Computed values

SiH2(NHtBu)2 adsorbed on bare rutile TiO2(110), coverage 0.65 per nm², intact / r²SCAN+rVV10 (remark: at best metastable, as a reacted form is lower in r2SCAN+rVV10) / adsorbate net charge from Bader analysis: 0.22 e / vacuum level shift ΔE_vac due to adsorption: -1.19 eV
CH₃CHI adsorbed on Ru(0001) already carrying 9.8 O adatoms per square nanometre, A = 1.02 nm² / rev-vdW-DF2 / q_ads (Bader): 0.09 e / adsorption-induced work function change: -1.06 eV / highest unscaled harmonic adsorbate frequency ω_max: 3040 cm^-1